DFT results

* Ti2CdN [P6_3/mmc]: DFT (r2SCAN) compression modulus 142 GPa